Formula & System & Method & Remark & Shortest bond length Hf-O [Å] & Longest bond length Hf-O [Å] & Bond length Hf-S (to the adsorbate) [Å] \\
\hline
clean m-HfO$_2$(001) & surface Hf atom (bonded to 5 O, and to S of the adsorbate; 0.8 Å below the adsorbate-free surface's top heavy atom) beside reacted EtSH (split into C2H5S (on Hf) and H (on O)), areal coverage of 0.95 per square nanometer & r2SCAN+rVV10 & the surface is metastable, as it has a lower form; other products may be lower & 2.02 & 2.34 & 2.63 \\